First-principles data

Within HSE06 + SOC (our DFT code), C for Si in the film (site 1, with 6 Ti and 2 Si as neighbours) at a contact of amorphous Ti0.50Si0.50 on Si, sample 11 is found to have a dopant segregation energy referenced to the bulk of 0.389 eV and a ΔΦ_Bn of -0.0161 eV.
Within r²SCAN, P for Si in plane 5 (site 2, with 4 Si as neighbours) at a contact of amorphous Ti0.33Si0.67 on Si, sample 1 is found to have an extra volume due to the impurity atom of -0.876 Å3, a residual energy (dopant removed) of 0.00082 eV and an absolute residual ΔV after dopant removal of 0.21 Å3.
Within PET-MAD (a learned potential, grain ang: 16, relaxed ang: 12), a Σ19(331) Cu grain boundary with C at interstitial site 1 and S at the tight substitutional site in a 2-fold supercell is found to have a segregation energy per defect of -0.455 eV and an excess volume of 0.895 Å.
sample 6 of the contact of amorphous Ti₀.₅₀(Si,Ge)0.50 on Si₀.₅Ge₀.₅ with Ge replaced by Sb at plane 4, site 3 (1 Ge and 3 Si neighbours) was studied in a tunnelling model on r2SCAN (VASP, relaxed, spin orbit: False), where its log₁₀ of contact resistivity ρ_c in Ω-cm² equals -9.45.
Within kinetic Monte Carlo on the mean of r2SCAN and BEEF-vdW, O/Pt(111) after exposure to 300 L of O₂ at 600 K (remark: a saddle wasn't confirmed) is found to have an atomic oxygen coverage Θ of 0.042 ML.
In for Si in plane 2 (site 4, with 1 Ni, 2 Ge and 2 Si as neighbours) at a contact of amorphous Ni0.50(Si,Ge)0.50 on Si0.5Ge0.5, sample 4 was studied in r²SCAN, where its extra volume due to the impurity atom equals 8.89 Å3, its residual energy (dopant removed) equals 0.0010 eV and its absolute residual ΔV after dopant removal equals 0.18 Å3.
Within PET-MAD (a learned potential), O hopping along O-Sn(for Si⁴⁺)-NH(for O) in amorphous SiO2, model E (around 31: Si-O-Si 120° and 120°) is found to have an energy difference for the hop (final minus initial) of -1.60 eV and an activation barrier E_a for the diffusion jump of 1.34 eV.
the insertion of AlH into the H₃Ge–PH₂ bond was studied in r2SCAN (PySCF), where its E(separated reactants) − E(complex) equals 49.72 kJ mol⁻¹, its energy barrier of the insertion reaction equals 1.21 kJ mol⁻¹ and its ΔE of reaction equals -188.56 kJ mol⁻¹.
Be hopping along O-Si⁴⁺-O at a Si(001)/SiO2 interface, model B (around 8: Si-O-Si 134° and 144°) at +5.0% strain was studied in PET-MAD (a learned potential), where its energy difference for the hop (final minus initial) equals 0.889 eV and its activation barrier E_a for the diffusion jump equals 1.57 eV.
Se replacing Si at site 5, coordinated by 7 Ti and 1 Ge, in the amorphous layer of an a-Ti₀.₅₀(Si,Ge)0.50/Si₀.₅Ge₀.₅ contact (sample 21) was studied in r²SCAN, where its extra volume due to the impurity atom equals 8.21 Å3, its residual energy (dopant removed) equals 0.00054 eV and its absolute residual ΔV after dopant removal equals 0.053 Å3.
S hopping along Si⁴⁺-O-S(for Si⁴⁺) in amorphous SiO2, model A (across 31: Si-O-Si 142°) was studied in HSE06 (VASP, on relaxed structures), where its formation energy with respect to the atom in crystalline silicon equals 1.31 eV and its energy difference for the hop (final minus initial) equals -1.35 eV.
Within r2SCAN (VASP, relaxed), Si migration along O-Si⁴⁺-O at a thick Si(001)/SiO₂ interface under +0.7% strain (model A, around site 18, Si-O-Si angles 136° and 129°) is found to have a formation energy with respect to the atom in crystalline silicon of 4.11 eV and an activation barrier E_a for the diffusion jump of 1.13 eV.
Within HSE, the Ge atom jumping along Si(0)–Si(III)–O in Si(001)/SiO₂ interface model A (entry 2, Si–Si = 2.33 Å, Si–O–Si = 124°) at strain ε = +6.0% is found to have an energy difference for the hop (final minus initial) of 2.00 eV and an activation barrier E_a for the diffusion jump of 2.27 eV.
Within LDA (SIESTA, on a learned potential's structure, basis: double-ζ polarised), a Σ11(113) grain boundary in Cu with S for its roomy atom is found to have a specific resistance of 1.004 fΩ m².
Within OrbMol (a learned potential, on PBE0 structures), the loss of CH₂O from HF₂Si–OCH₂F is found to have a barrier height of 1.316 eV and an energy of reaction of 0.064 eV.
Within BEEF-vdW (Quantum ESPRESSO, free layers: 2, k points: 12, layers: 4), O_ads on (111)-oriented Rh is found to have an O adsorption energy at 1/4 ML coverage of -1.80 eV, a ΔΦ at 1/4 ML of 0.65 eV and a surface-normal vibrational wavenumber of O at 1/4 ML of 456 cm-1.
Within r2SCAN (Psi4), the insertion of SiH2 into H3C-SiH3 is found to have an energy barrier of the insertion reaction of 16.34 kJ mol⁻¹, a ΔE of reaction of -243.58 kJ mol⁻¹ and a S–T gap of the attacking species of 47.08 kJ mol⁻¹.
Within PET-MAD (a learned potential), the O jump along Ge–CH₂–Si(IV) (substitutional Ge at one Si(IV) site and CH₂ at the O site) in amorphous SiO₂ with an oxygen-vacancy defect (across 44: Si–O–Si = 162°) is found to have an energy difference for the hop (final minus initial) of -0.251 eV and an activation barrier E_a for the diffusion jump of 2.55 eV.
atomic oxygen on the Al monolayer supported on Ag(111) was studied in r2SCAN (VASP), where its O adsorption energy at 1/4 ML coverage equals -4.33 eV, its differential adsorption energy of oxygen on going from 1/4 to 1/2 monolayer equals -5.14 eV, its O adsorption energy (θ = 1/2 → 1 ML) equals -5.98 eV and its surface-normal vibrational wavenumber of O at 1/4 ML equals 415 cm-1.
Within PET-MAD (a learned potential), O_ads on (111)-oriented Sr is found to have an O adsorption energy at 1/4 ML coverage of -6.63 eV, a differential adsorption energy of oxygen on going from 1/4 to 1/2 monolayer of -6.38 eV, an O adsorption energy (θ = 1/2 → 1 ML) of -5.99 eV and a surface-normal vibrational wavenumber of O at 1/4 ML of 231 cm-1.
O2 on Cu(111), with oxygen at 3/8 ML, beside the pair was studied in PET-MAD (a learned potential), where its dissociation barrier of O₂ equals 0.00 eV and its energy of dissociative adsorption of O₂ equals -0.786 eV.
a +2%-strained cobalt (0001) surface with adsorbed O atoms was studied in BEEF-vdW (VASP), where its O adsorption energy at 1/4 ML coverage equals -2.64 eV, its differential adsorption energy of oxygen on going from 1/4 to 1/2 monolayer equals -1.79 eV, its ΔΦ at 1/4 ML equals 0.59 eV and its surface-normal vibrational wavenumber of O at 1/4 ML equals 462 cm-1.
Within r2SCAN (our DFT code, on a learned potential's structure), a Σ11(113) grain boundary in Mo with C in hole 1 is found to have a specific resistance of 0.9309 fΩ m².
Within CCSD(T) (PySCF, jul-cc-pV(D+d)Z), the insertion of P(OH) into the H₃Si–OH bond is found to have a ΔE of reaction of -187.91 kJ mol⁻¹.